Calculated properties

Calculations on a substitutional Al impurity at the Fe site (next to 6 Fe, 4 Ni and 2 Pt) in NiPtFe2 (P2/m, no. 10) (1 out of 16) with PBE yield a density of states within about 0.4 eV of the Fermi level of 0.981 states/eV per atom, a spin polarisation near the Fermi level of -52.50 %, a net spin moment of the cell of 47.92 μB and a largest spin moment on one atom of 2.850 μB.